inward migration of fluorine at the Ni/Si-terminated (010) surface of NiSi (b < a < c, 1.7×10¹⁴ F atoms/cm², inward from the best on-surface site to the best site in the top 2.15 Å) was studied in r2SCAN+rVV10 + harmonic transition-state theory on rescaled rev-vdW-DF2 geometries and vibrations (remark: not checked against measurements; rough, as the saddle is mainly a motion of other atoms; the saddle leads to a state with a displaced host atom), where its log10 k (k in s⁻¹) at 200 °C equals -31.0, its log10 k (k in s⁻¹) at 300 °C equals -23.4 and its log10 k (k in s⁻¹) at 400 °C equals -18.1.
An O atom (bonded to 2 Ga and 1 Zn; 3.06 Å from the defect) at an O vacancy (charge +2; the missing O was bonded to 2 Ga and 1 Zn; nearest metals Ga at 2.0 Å, Ga at 2.1 Å, Zn at 2.5 Å, Ga at 3.3 Å and Ga at 3.4 Å) in amorphous Ga-Zn-O with Ga:Zn = 1:1 was studied in LAK on r2SCAN geometries (remark: such values missed their lab check; a learned potential made the glass), where its ¹⁷O quadrupole coupling C_Q (eQV_zz/h) equals 5.46 MHz.
Within r2SCAN ΔSCF, a Zn atom (neighbours O at 2.04, 2.04, 2.04 and 2.39 Å; H at 1.64 Å; nearest metal Ga at 2.92 Å; 1.64 Å from the defect) at an O vacancy holding one H (charge -1; as H on metal; the missing O was bonded to 1 In, 1 Ga and 1 Zn; nearest metals Ga at 1.6 Å, Zn at 1.7 Å, In at 2.5 Å, Zn at 3.2 Å and Ga at 3.2 Å) in a-InGaZnO (In:Ga:Zn = 1:2:1) (remark: not checked against measurements; a learned potential made the glass; metals trap two of the electrons, and in HSE06 such forms are almost never as stable as charge +1; without the cell's charged background, about 0.2 eV higher per unit of positive charge) is found to have a Zn 2p BE shift vs. mean Zn BE of the defect-free film of 0.14 eV.
Within r2SCAN ΔSCF on HSE06 geometries, a Ga atom (bonded to 3 N at 1.86 to 1.91 Å; 1.3 Å from the defect's centre; 1.0 Å into the GaN from the interface at the Ga face (0001) of GaN) at a Ga dangling bond (backed by three N) with added Cl (charge +2; 0.1 Å into the amorphous SiO2 from the interface at the Ga face (0001) of GaN) in a stack of SiO2/GaN system (polar GaN orientations) (remark: atoms' shifts narrowly missed their lab check; one small model of the interface; the passivant doesn't stay bonded at the defect; the defect has rebonded away from its first site) is found to have a defect-induced shift in the Ga 2p binding energy of the same atom of 2.24 eV.